At the DFT-LDA level, MnSe (space group I-4m2, no. 119) (-1% (110) biaxial strain) shows a strain normal to the (110) plane of 1.521 %. According to DFT (PBEsol), TaAs (space group I41md, no. 109) (+3% (110) biaxial strain) has a strain normal to the (110) plane of -1.186 %. At the DFT (PBEsol) level, TiCrN2 (space group P4/mmm) (+1.2% biaxial strain in the (110) plane) shows a strain normal to the (110) plane of -0.512 %. According to DFT (PBEsol), HfCo4Al8 (space group I4/mmm, no. 139) (+3% (110) biaxial strain) has a strain normal to the (110) plane of -1.736 %. According to r2SCAN meta-GGA, LiMnVF6 (space group P42nm, no. 102) (-0.75% (110) biaxial strain) has a strain normal to the (110) plane of 0.498 %. According to DFT (PBEsol), stannite Ag2ZnSnS4 (+0.75% (110) biaxial strain) has a strain normal to the (110) plane of -0.747 %. According to DFT (PBEsol), Na2MnCoAs2 (space group P-4m2) (+1.6% biaxial strain in the (110) plane) (remark: doubtful) has a strain normal to the (110) plane of -0.605 %. According to DFT (PBEsol), PrNi2B2C (space group I4/mmm, no. 139) (+1.2% (110) biaxial strain) has a strain normal to the (110) plane of -0.698 %. At the DFT (PBE) level, Ba2ZrTiO6 (space group P4/mmm, no. 123) (-1% (110) biaxial strain) shows a strain normal to the (110) plane of 0.628 %. At the DFT (PBEsol) level, PrAu2Al2 (space group P4/nmm, no. 129) (+1.5% (110) biaxial strain) shows a strain normal to the (110) plane of -1.833 %. At the DFT (PBEsol) level, rutile-type WO2 (-1% (110) biaxial strain) shows a strain normal to the (110) plane of 0.260 %. According to DFT-LDA, Ba2ScGaO4F2 (space group I4/mmm, no. 139) (+0.5% (110) biaxial strain) has a strain normal to the (110) plane of -0.378 %. According to r2SCAN meta-GGA, NbO2 (space group I41/amd) (-0.5% biaxial strain in the (110) plane) has a strain normal to the (110) plane of 0.387 %. According to DFT (PBE), t-ZrO2 (-3.6% (110) biaxial strain) has a strain normal to the (110) plane of 1.471 %. At the r2SCAN meta-GGA level, TiIrCo2 (space group P4/mmm, no. 123) (+0.5% (110) biaxial strain) shows a strain normal to the (110) plane of -0.304 %. At the DFT (PBE) level, Sr3Ru2SnO9 (space group P4/mmm, no. 123) (+2% (110) biaxial strain) shows a strain normal to the (110) plane of -1.453 %. At the DFT (PBEsol) level, YBi2O4Cl (space group P4/mmm, no. 123) (+0.75% (110) biaxial strain) shows a strain normal to the (110) plane of -0.265 %. At the DFT (PBE) level, HfWTi2O8 (space group P-4m2, no. 115) (+2% (110) biaxial strain) shows a strain normal to the (110) plane of -2.042 %. At the r2SCAN meta-GGA level, HgZnAl6 (space group P4/mmm, no. 123) (-2.4% (110) biaxial strain) shows a strain normal to the (110) plane of 2.557 %. According to DFT (PBE), BaSrZr2O6 (space group P4/mmm, no. 123) (-2.4% (110) biaxial strain) has a strain normal to the (110) plane of 1.677 %. According to r2SCAN meta-GGA, layered perovskite Sr2VO4 (-0.75% (110) biaxial strain) has a strain normal to the (110) plane of 0.493 %. At the DFT (PBEsol) level, SrCaTa2O6 (space group I-42m) (+3% biaxial strain in the (110) plane) shows a strain normal to the (110) plane of -1.167 %. According to DFT (PBE), In2AlAs3 (space group I-4m2) (-2.4% biaxial strain in the (110) plane) has a strain normal to the (110) plane of 2.385 %. At the DFT (PBEsol) level, tetragonal BaTiO3 (space group P4mm) (+1% biaxial strain in the (110) plane) shows a strain normal to the (110) plane of -0.516 %. According to DFT (PBE), In2PAs (space group P-4m2, no. 115) (-1% (110) biaxial strain) has a strain normal to the (110) plane of 1.097 %. According to DFT (PBEsol), Ba2CuTeO6 (space group I4/mmm, no. 139) (+2% (110) biaxial strain) has a strain normal to the (110) plane of -1.939 %. According to DFT (PBE), YPt2Ga2 (space group I4/mmm, no. 139) (-3% (110) biaxial strain) has a strain normal to the (110) plane of 6.795 %. At the DFT (PBEsol) level, ZrAl3-type Pd3Tl (space group I4/mmm) (+1.5% biaxial strain in the (110) plane) shows a strain normal to the (110) plane of -1.640 %.